{"compound": "diamond cubic Si", "space_group": "Fd-3m", "system": "interstitial Si, net spin 1 μB at charge +1 and 0 μB at charge 0, in a metastable form at charge 0", "method": "r2SCAN + one-dimensional multiphonon theory with HSE06 coupling", "remark": "one charge is never the lowest (negative U); one vibration describes it poorly; from an extrapolated curve; such values missed their lab check badly, and real capture can be far faster", "direct MPE hole capture cross section at 300 K (initial charge 0) [cm²]": 6e-15}